Simulation summary

β-Si₃N₄, (B_Si + C_Si) complex, charge 0, spin 1/2, about C1 symmetry, nucleus: Si with 4 N at 1.72 to 1.73 Å, 1.72 Å from the atom with the most spin, the higher in isotropic coupling's size of 2 such by DFT-HSE06 (remark: the isotropic part lacks core polarization) => principal ²⁹Si hyperfine value (smallest in size) 31.4 MHz, principal ²⁹Si hyperfine value (middle in size) 32.1 MHz, principal ²⁹Si hyperfine value (largest in size) 33.5 MHz
amorphous In-Ga-O with In:Ga = 2:1, O atom (bonded to 1 In and 2 Ga; 3.42 Å from the defect) at an O vacancy (charge 0; the missing O was bonded to 1 In and 2 Ga; nearest metals Ga at 2.0 Å, In at 2.1 Å, Ga at 2.3 Å, In at 2.4 Å and In at 3.2 Å) by HSE06 on r2SCAN geometries (remark: such values missed their lab check; a learned potential made the glass) => quadrupole coupling C_Q of ¹⁷O -2.68 MHz
bare Cu(111) slab, reaction AcOH → C2H3O2* + H* (by C-H scission; AcOH = acetic acid), supercell area of 0.88 nm² by r2SCAN+rVV10 (remark: this method missed its lab check on barriers) => activation barrier (from the adsorbed state) 1.30 eV, transition-state energy (relative to the separated reactants) 0.63 eV
amorphous phase of In-Ga-Zn-O with 1:1:2 cation stoichiometry, In atom (bonded to 5 O at 2.03 to 2.50 Å), sample 1, generated by quenching, no defect introduced by HSE06 on r2SCAN geometries (remark: such values missed their lab check, which had only other elements; a learned potential made the glass) => quadrupole coupling C_Q of ¹¹⁵In -220 MHz
amorphous Al2O3 with 7.2 OH per nm², O atom (bonded to C and Al, and to Al of the surface) of intact adsorbed AlMe2(OiPr), coverage 0.90 per nm² by HSE06 ΔSCF on r2SCAN+rVV10 geometries (remark: not checked against measurements; one small patch, and a learned potential made the glass; the surface is metastable, as it has a lower form; a bond of the surface opens) => core-level O 1s binding-energy shift (relative to O bonded to C and Al in gaseous AlMe2(OiPr)) 0.36 eV
tetragonal (P42/nmc) HfO2 with Ca on 6.25% of the cation sites and compensating vacancies on 3.12% of the O sites, clamped to the polar phase's (111) plane at -2% biaxial strain, in its own lowest orientation, one quasi-random Hf30Ca2O62 cell by r2SCAN+rVV10 (remark: not checked against measurements; the tetragonal cell is distorted, and is tetragonal only on average) => mean optical permittivity 4.61
ZrO₂ (polar orthorhombic Pca2₁) doped with Gd on 6.25% of the cation sublattice and charge-balanced by vacancies on 1.56% of O sites, (111) film, 0% biaxial strain, Zr₃₀Gd₂O₆₃ SQS cell, single domain, axis 1 = long axis, axis 3 ∥ P (fluorite reference) by r2SCAN+rVV10 (remark: not checked against measurements) => piezoelectric constant e33 -1.08 C/m², piezoelectric constant e31 -0.73 C/m², piezoelectric constant e32 -1.63 C/m², piezoelectric constant e15 -0.03 C/m², piezoelectric constant e24 0.86 C/m²
amorphous form of InGaZnO₄, In atom (with a share of the trapped electrons; neighbours O at 2.15, 2.20 and 2.22 Å; nearest metal In at 2.85 Å; 2.95 Å from the defect) at interstitial H (charge -1; as a hydroxyl; nearest metals Ga at 2.7 Å, In at 2.8 Å, In at 2.8 Å, Zn at 2.9 Å and In at 2.9 Å) by LAK on r2SCAN geometries (remark: such values missed their lab check, which had only other elements; a learned potential made the glass; it may ionize in a larger cell; metals trap two of the electrons, and in HSE06 such forms are almost never as stable as charge +1) => quadrupole coupling C_Q of ¹¹⁵In -301 MHz, field-gradient asymmetry η 0.55
perovskite BaTiO3, (001) film clamped to the lattice of SrMoO3, space group Cm, pseudocubic axes a ≤ b, single domain at 0 K and fixed strain by DFT (LDA) (remark: the same calculation in r2SCAN+rVV10 missed its lab check; the cell is polar, so this may be a frozen ferroelectric's response; r2SCAN+rVV10 missed a lab check of how strain shifts anatase's soft mode) => polarization induced by 1 MV/cm (normal to the film, in the softer sense) 4.35 μC/cm², energy density stored at 1 MV/cm (normal to the film, in the softer sense) 2.31 J/cm³
one adsorbed Mo atom on an Co(0001) substrate, prior to any reaction with the substrate by RPBE (remark: the same calculation in r2SCAN+rVV10 missed its lab check) => binding energy against the free atom (positive if bound) 3.41 eV
3C-SiC, (Va_C + Hᵢ) complex, minimum-energy configuration at every charge state by DD-r2SCAN (remark: not checked against measurements) => relaxation volume (charge +1, Fermi level at the valence band top) 1.0 Å³, relaxation volume (charge +1, Fermi level at the conduction band bottom) 0.7 Å³, slope of the formation energy with tensile biaxial strain in the (001) plane (charge +1, Fermi level at the valence band top, minimum over orientations) -116 meV/%, slope of the formation energy with tensile biaxial strain in the (001) plane (charge +1, Fermi level at the valence band top, maximum over orientations) 173 meV/%, slope of the formation energy with tensile strain under uniaxial stress along [110] (charge +1, Fermi level at the valence band top, minimum over orientations) -62 meV/%, slope of the formation energy with tensile strain under uniaxial stress along [110] (charge +1, Fermi level at the valence band top, maximum over orientations) 124 meV/%
gaseous CClBr, name: bromochloromethylene by r2SCAN-D4//ωB97X-D3(BJ) (remark: not checked against measurements) => vertical electron affinity 1.51 eV, adiabatic electron affinity 1.94 eV, anion vertical detachment energy 2.19 eV
reaction Ir(MeCp)(chd)* → Ir(chd)* + (MeCp)* on Ir(111) precovered with 1.2 (MeCp) per nm², 1.61 nm² cell, chd: 1,3-cyclohexadiene by harmonic transition-state theory on rev-vdW-DF2 (remark: this method missed its lab check on clean surfaces' barriers; the path may rise further; any barrier to entering the layer is left out; only an estimate, as no saddle converged; may be too fast, as any rise to the separated fragments isn't counted) => log10 of the reaction probability per collision from the gas (300 °C, if the layer doesn't block it) -6.4
Si(100)-(2×1) with one F on each dimer atom and adsorbed PH₃, not dissociated, surface concentration 0.85E14 cm-2 by rev-vdW-DF2//r2SCAN+rVV10 (remark: not checked against measurements) => adsorption energy (negative if bound) -0.29 eV
hexagonal Bi₂Ta₃S₆ in P6₃/mcm, DFT-r2SCAN optimised crystal structure by LAK => product ρλ of resistivity and mean free path (constant mean free path, along a) 30.5 ×10⁻¹⁶ Ω m², product ρλ of resistivity and mean free path (constant mean free path, along c) 49.4 ×10⁻¹⁶ Ω m², product ρλ of resistivity and mean free path (constant mean free path, from the conductivity's mean over directions) 35.0 ×10⁻¹⁶ Ω m²
Ruddlesden-Popper Ca2ZrO4, (001) film at -2% biaxial strain, space group Pbca, the ideal Ruddlesden-Popper cell's axes a ≤ b by DFT (LDA) (remark: the same calculation in r2SCAN+rVV10 missed its lab check; r2SCAN+rVV10 missed a lab check of how strain shifts anatase's soft mode) => soft-mode frequency along a 83 cm-1, soft-mode frequency along b 83 cm-1, soft-mode frequency along c 83 cm-1, soft-mode share of the ionic permittivity along a 0.23, soft-mode share of the ionic permittivity along b 0.23, soft-mode share of the ionic permittivity along c 0.11
quartz (SiO₂) in P3₂21, (B_Si + C_O) complex, charge -1, spin 1, about C1 symmetry, nucleus: Si with 3 O at 1.63 to 1.64 Å and 1 C at 1.78 Å, 1.78 Å from the atom with the most spin by DFT-HSE06 => net spin on the atom (in its Voronoi cell) 0.087 electrons, net s spin on the atom (in its PAW sphere) -0.006 electrons, net p spin on the atom (in its PAW sphere) 0.008 electrons, net d spin on the atom (in its PAW sphere) 0.030 electrons
amorphous HfO₂ with 6.7×10¹⁴ OH/cm², reaction O-[C4H12NSi]* + HfCl4 → O-HfCl3* + [C4H12NSi]Cl at a full inhibitor layer of bis(dimethylamino)dimethylsilane (bound by SiMe2(NMe2)2 + H* → SiC4H12N* + C2H7N; 1.7 per nm²), in-plane cell area 1.19 nm², pressure of the gas 10 Pa by transition-state theory on ωB97M-V//r2SCAN+rVV10 (remark: not checked against measurements; an unconfirmed saddle; one patch of a glass that a learned potential made; with estimated vibrations) => log10 of the net rate per site in s⁻¹, ignoring competing reactions (150 °C) -26.5, log10 of the net rate per site in s⁻¹, ignoring competing reactions (250 °C) -18.9, log10 of the net rate per site in s⁻¹, ignoring competing reactions (350 °C) -13.8
elementary step CCHNHC* + * → CCHNC* + H* on Ni(111) by optB88-vdW//rev-vdW-DF2 (remark: the same calculation in rev-vdW-DF2 missed its lab check) => activation barrier from the adsorbed reactant 1.53 eV
FeSi-type CoSi, Mo_Co by RPBE (remark: not checked against measurements) => relaxation volume 10.3 Å³, local moment on the solute 0.0 μB, change in the total moment from the defect 0.0 μB, slope of the formation energy with tensile biaxial strain in the (001) plane -162 meV/%, slope of the formation energy with tensile strain under uniaxial stress along [100] -58 meV/%
interstitial hydrogen in amorphous indium zinc oxide (In:Zn = 2:1), realization no. 1 of the 168-atom cell by DFT-r2SCAN (remark: a learned potential made the glass; not checked against measurements) => mean energy over all O sites, relative to the most stable form found (charge +1) 0.76 eV, standard deviation of the energy over all O sites (charge +1) 0.38 eV
clean Si(001)-2×1, reaction Ge2H6(g) → Ge2H5* + H* (dissociative adsorption) at neighbouring atoms of two dimers in one row (bare Ge and bare Ge), 2.36 nm² cell by r2SCAN+rVV10 => length of the new Ge-Ge bond in the product 2.43 Å, length of the new H-Ge bond in the product 1.54 Å
gaseous IrS2⁺, singlet, rearranged, cation of: iridium disulfide by PBE0-D3(BJ)//ωB97X-D3(BJ) (remark: a ground state's spin is unsure) => electronic energy of the triplet relative to the singlet -0.03 eV
tetragonal WSi₂ in I4/mmm, Ni_W by PBEsol on r2SCAN geometries (remark: not checked against measurements; may not be converged with the cell's size) => solution energy (against bulk Ni and bulk W) 1.74 eV